First-principles data

crystal & system & theory & remark & lowest of the three normal-mode frequencies of carbon in a rigid host [cm^-1] & middle of the three C normal-mode frequencies in a rigid host [cm^-1] & highest of the three C vibrational frequencies with host atoms fixed [cm^-1] \\
\hline
excess carbon atom in a-Ti42C17N41 & in one cell, at the most stable site, with nearby atoms C 1.41, C 1.45, Ti 2.05, Ti 2.57 Å away & r²SCAN & a most stable site has a host atom moved to another place, and a lower one may have been missed; a learned potential made the glass & 348 & 670 & 1038 \\